DFT results

According to BEEF-vdW on rescaled rev-vdW-DF2 geometries, subsurface nitrogen occupying an interstitial position in Mo(100) (the most weakly bound atom of an adsorbed layer of 5.0 N atoms/nm² (4 per cell), with the others left on the surface, most stable site up to 2.15 Å deep) (remark: the same calculation in rev-vdW-DF2 missed its lab check on pure metals) has an energy relative to N on the surface of 2.37 eV.